Q: What does PBEsol give for Ge₄SiC (space group P3m1) (-2% biaxial strain in the (0001) plane)?
A: The calculated electronic band gap is 0.00 eV.

Task: estimate the SOGGA11-X result for UO₃ (uranyl oxide) (space group P2₁2₁2₁) (+5.4% shear strain between [100] and [010]).
Answer: calculated electronic band gap 6.14 eV
When unstrained UO3 (phase not stated) is measured, the band gap is 2.3 eV.

Task: estimate the LDA result for AsS (arsenic(II) sulfide) (space group P6₃mc) (remark: doubtful: it includes the strain energy of another functional's geometry).
Answer: E_form 0.29 eV per atom
When As4S4 (P21/c) is measured, the formation enthalpy is -138.1 kJ/mol (298 K).

Q: What does r2SCAN+D3(BJ) give for NbRe2S2Se4 (space group P3m1)?
A: The theoretical density is 7.544 g/cm3, the mean distance to the closest neighbouring atom is 2.494 Å, the unit-cell edge length a is 3.376 Å, the unit-cell parameter c is 18.85 Å and the average distance from the Re site to its 6 nearest neighbors is 2.502 Å.